PBEsol gives V6Zn2C (No. 71) (keeping the V6Al2C lattice) a DOS within ~0.2 eV of EF of 0.698 states/eV per atom.
r2SCAN gives ordered Ga0.25Al0.75N (No. 38) (biaxial ε∥ = -0.5%, (001) plane) a maximum first-shell bond length around gallium of 1.946 angstrom and a strain component in the direction normal to (001) of 0.531 %.
PBEsol predicts that In2AlAsSb2 (P3m1) (+2% biaxial strain in the (0001) plane) has a strain energy Es of 7.347 meV/atom and an average in-plane normal stress (+ tensile, − compressive) of 1.874 GPa.
r2SCAN predicts that CaLiZrIn (F-43m) (remark: without LO-TO splitting) has an ω_max(Γ) of 300 cm^-1.